{"compound": "Y4SiAs2Se", "space_group": "I-4m2", "system": "P substituting for As (site 2 of 2), 1 in 8", "method": "DFT (r2SCAN)", "average DOS within approximately ±0.4 eV of the Fermi level [states/eV per atom]": 0.150}
{"compound": "RhSbO4(110) slab", "space_group": "I41md, no. 109", "system": "thickness t = 11.6 Å", "method": "HISS+SOC", "electron affinity χ [eV]": 5.11}